First-principles data

At the HSE06 (relaxed in HSE06) level, interstitial H in amorphous In-Zn oxide (In:Zn = 1:5) (Fermi level at the conduction band minimum, against ½H2) (remark: a learned potential made the glass; not checked against measurements) shows a root-mean-square deviation of the formation energy from its site average, charge +1 of 0.20 eV and a site-to-site standard deviation of the defect formation energy (q = -1, hydride only for q = -1) of 0.37 eV.
According to RPBE//r2SCAN+rVV10, the reaction SiH2I2(g) → SiH2I* + I* (dissociative adsorption) at the two atoms of one dimer (bare Si and bare Si) on otherwise Cl-covered Si(001) with a (2×1) reconstruction (surface supercell of 2.36 nm²) (remark: r2SCAN+rVV10 missed its lab check on barriers) has an E_a from the adsorbed state of 0.07 eV, an apparent activation energy (TS relative to the separated reactants) of -0.04 eV and an activation energy of the reverse reaction of 1.12 eV.
At the r2SCAN + SOC + Boltzmann transport with a constant relaxation time level, monoclinic Ta2Te3 (C2/m) (r2SCAN-relaxed structure, b < c < a) (remark: the same calculation in r2SCAN missed its lab check on Hall coefficients for a constant mean free path; without dispersion, so weakly bound layers or chains may lie too far apart; so anisotropic that a polycrystal's value can lie far from the mean) shows an ordinary R_H at 295 K (low-field limit, directional average, negative if electron-like) of -14.1 ×10⁻¹⁰ m³/C.
According to PBEsol on HSE06 geometries, Ti on Hf's site in HfZrO4 (Pc) (polar orthorhombic phase, Hf and Zr in alternate (001) planes, charge -1, spin 1/2, about C1 symmetry, nucleus: O with 2 Zr at 2.12 to 2.24 Å, 1 Ti at 2.14 Å and 1 Hf at 2.21 Å, 2.14 Å from the atom with the most spin) has a ¹⁷O isotropic hyperfine coupling constant of 2.68 MHz, an electron–nuclear dipolar coupling constant T for ¹⁷O (A∥ = A_iso + 2T) of -1.96 MHz, an oxygen-17 quadrupole coupling constant (QCC) of -0.66 MHz and a net spin within the atom's Voronoi cell of 0.018 electrons.
At the DD-r2SCAN level, W on Hf's site in monoclinic HfO2 (P21/c) (net spin 2 μB at charge 0 and 3 μB at charge -1) (remark: the host also self-traps holes; such values missed their lab check) shows a 0 K emission peak width (FWHM) for capture of a VBM hole by the -1 charge state of 0.51 eV.
According to r2SCAN on r2SCAN+rVV10 geometries, a C atom (bonded to H, O and 2 C) of intact adsorbed iPrOH on hydroxylated monoclinic ZrO2(-111), with 4.5 bridging OH per nm² (coverage 0.75 per nm²) (remark: a bond of the surface opens) has a ground-state Bader charge of C of 0.49 e, a final-state Bader charge of C, including the core-hole charge of -0.57 e and an extra electrons in the adsorbate's Bader volumes with the core hole relative to the ground state (overestimate of charge transfer) of 0.16.
At the r2SCAN-D4/SMD//B3LYP-D4 level, the aq. reaction forming Zr(OH)3(NH2) plus ZrCl(OH)3 from HCl plus Zr(OH)3(NHZr(OH)3) (1 M undissociated species in pure water, implicit solvent only) (remark: checked against only a few measurements) shows a ΔG at 25 °C of -117.1 kJ mol⁻¹.
At the HSE06-D3(BJ)//r2SCAN+rVV10 level, the reaction [C4H9O3P]H* + Hf(NMe2)4 → [C4H9O3P]Hf(NMe2)3* + HNMe2 (Hf(NMe2)4 = tetrakis(dimethylamido)hafnium) at a full inhibitor layer of butylphosphonic acid (bound by BuPO3H2 + OH* → PC4H10O3* + H2O; 4.7 per nm²) on non-crystalline Ta2O5 with 4.7 surface OH groups per square nanometer (supercell area of 1.27 nm²) (remark: not checked against measurements; an unconfirmed saddle; one patch of a glass that a learned potential made; the slab has a lower form) shows an apparent barrier (transition state vs. separated reactants) of 0.44 eV and an activation barrier relative to the adsorbed state of 1.16 eV.
According to binary-encounter-Bethe (BEB) theory on Hartree-Fock orbitals with an ωB97M-V threshold, gaseous SeF4 (name: selenium tetrafluoride) (remark: not checked against measurements) has a ⟨σ_ion v⟩ for Maxwellian electrons at kT_e = 2 eV of 1.4e-17 m³/s, a ⟨σ_ion v⟩ for Maxwellian electrons at kT_e = 3 eV of 2.2e-16 m³/s, a ⟨σ_ion v⟩ for Maxwellian electrons at kT_e = 5 eV of 2.6e-15 m³/s and a ⟨σ_ion v⟩ for Maxwellian electrons at kT_e = 10 eV of 2.3e-14 m³/s.
According to ωB97M-V//PBE0-D3(BJ), the gas-phase reaction [TaMe5]2 → 2 TaMe5 (remark: not checked against measurements; the dimer is a loose pair) has a 298 K dissociation enthalpy of 13.0 kJ mol⁻¹, a reaction Gibbs energy, Δ_rG, at T = 298 K and p = 1 bar of -28 kJ mol⁻¹, a reaction Gibbs energy, Δ_rG, at T = 500 K and p = 1 bar of -60 kJ mol⁻¹ and a reaction Gibbs energy, Δ_rG, at T = 700 K and p = 1 bar of -93 kJ mol⁻¹.
According to r2SCAN+rVV10, restructured a-Al2O3 with F after adsorption of 5.4 HF molecules per nm² (cell area 1.11 nm²) (remark: a rebuilt layer, which a real surface needn't reach; one patch of a glass that a learned potential made) has a mean QTAIM (Bader) atomic charge of added H bonded to 1 O of 0.64 e and a r(H-O), average bond length for added H atoms bonded to 1 O of 0.993 angstrom.
According to r2SCAN on HSE06 geometries, a boron atom occupying a silicon lattice site paired with a nitrogen atom occupying an oxygen lattice site (B_Si–N_O) in low quartz (SiO2) (q = -1, S = 1/2, approximately C1 symmetry) has a total spin-up minus spin-down population of the B atoms of -0.01 electrons, a total spin-up minus spin-down population of the N atoms of 0.86 electrons, a total spin-up minus spin-down population of the O atoms of 0.12 electrons and a total spin-up minus spin-down population of the Si atoms of 0.02 electrons.